## Sc3PN (Cmcm)
r2SCAN results
modulus of rigidity (G): 90.4 GPa
Young modulus: 218 GPa
ν: 0.20
mass per unit volume: 3.79 g/cm³
incompressibility K: 122 GPa
universal anisotropy index A^U: 0.17

## BiCo2BP2O10 (#11)
HSE06 results
calculated energy band gap: 4.92 eV

## Sc3NbNi8 (#160)
r2SCAN results
atomic volume: 13.2 Å3/atom

## Zr5SiSb3 (P63/mcm)
r2SCAN results
volume-normalised absorption cross-section of a small spherical particle in water over 400–700 nm: 16 μm²/μm³
volume-normalised absorption cross-section of a small spherical particle in water over 700–1350 nm: 4.0 μm²/μm³

## HfMnAl5 (#123)
r2SCAN results
CIELAB lightness L*: 79
redness (a*): 2
CIELAB b*: 5
C* (CIELAB color): 5

## K3HoV2O8 (P-3m1)
r2SCAN results
VB1–VB2 splitting: 0.00 eV

## Mg2PdIn2 (#141)
r2SCAN results
width of the energy range where the principal components of Re ε differ in sign: 0.00 eV
average interband dielectric loss factor ε″ over the 800–2500 nm band: 37

## Y2Fe3Co (R-3m)
r2SCAN results
atomic volume: 16.4 Å3/atom